Computed values

Formula  Space group  Method  E_f [eV/atom]
Bi₂Cd₃I₁₂  P622  r²SCAN+rVV10  -0.52
KIrO₃  Cmcm  DFT (r2SCAN)  -1.20